First-principles data

According to r2SCAN+rVV10, the etch reaction MgCl2(s) + 2 HI(g) → MgI2(g) + 2 HCl(g) of periodic bulk crystal of MgCl₂ [R-3m] has an overall reaction energy per atom removed of 2.56 eV.
According to ωB97M-V//r2SCAN+rVV10, the etch reaction ZnF2(s) + 2 H(Me2amd)(g) → Zn(Me2amd)2(g) + 2 HF(g) (Me2amd = N,N'-dimethylacetamidinate) of periodic bulk crystal of ZnF₂ [P42/mnm] (remark: only r2SCAN+rVV10 has a lab check's verdict) has an overall reaction energy per atom removed of 2.70 eV.
At the RPBE//r2SCAN+rVV10 level, the reaction Hf* + 4 F* + CF3COOH(g) → Hf vacancy + HfF3(CF3COO)(g) + HF(g) at a top Hf atom (originally bonded to 6 F) on (100) facet of HfF₄ (1.52 nm² cell) (remark: r2SCAN+rVV10 missed its lab check on which materials etch) shows an overall reaction energy per atom removed of 1.25 eV.
At the RPBE//r2SCAN+rVV10 level, the reaction Hf* + 4 F* + 4 Sn(acac)2(g) → Hf vacancy + Hf(acac)4(g) + 4 SnF(acac)(g) at a top Hf atom (originally bonded to 5 F and 1 O) on F-covered amorphous HfO₂ (6.7 F atoms/nm²) (1.19 nm² cell) (remark: r2SCAN+rVV10 missed its lab check on which materials etch; one patch of a glass that a learned potential made; the surface is metastable, as it has a lower form) shows an overall reaction energy per atom removed of 1.14 eV.
At the HSE06-D3(BJ)//r2SCAN+rVV10 level, the reaction Zr* + 4 F* + 4 HI(g) → Zr vacancy + ZrI4(g) + 4 HF(g) at a top Zr atom (originally bonded to already come out onto the surface, 6.4 Å from its site, and has 6 F) on F-terminated m-ZrO₂(1̄11) (18.0 F nm⁻²) (in a rebuilt form of the surface, 1.33 nm² cell) (remark: r2SCAN+rVV10 missed its lab check on which materials etch; the surface has many rebuilt forms, and lower ones may exist; the surface is metastable, as it has a lower form) shows an overall reaction energy per atom removed of 3.20 eV.
At the rev-vdW-DF2//r2SCAN+rVV10 level, the reaction Al* + 3 F* + 2 C2H6(g) → Al vacancy + AlF(C2H5)2(g) + 2 HF(g) at a top Al atom (originally bonded to 5 F) on AlF₃ in the amorphous phase (1.39 nm² cell) (remark: r2SCAN+rVV10 missed its lab check on which materials etch; one site of one small amorphous model) shows an overall reaction energy per atom removed of 7.50 eV.
According to RPBE//r2SCAN+rVV10, the reaction Ga* + 3 F* + HNMe2(g) → Ga vacancy + GaF2(NMe2)(g) + HF(g) at a top Ga atom (originally bonded to 5 F) on GaF₃(011̄2), fivefold site (2.01 nm² cell) (remark: r2SCAN+rVV10 missed its lab check on which materials etch) has an overall reaction energy per atom removed of 2.60 eV.
At the HSE06-D3(BJ)//r2SCAN+rVV10 level, the reaction Al* + 3 F* + HCOOH(g) → Al vacancy + AlF2(HCOO)(g) + HF(g) at a top Al atom (originally bonded to 4 F and 2 O) on amorphous AlOF (in a rebuilt form of the surface, 1.39 nm² cell) (remark: r2SCAN+rVV10 missed its lab check on which materials etch; one site of one small amorphous model) shows an overall reaction energy per atom removed of 4.93 eV.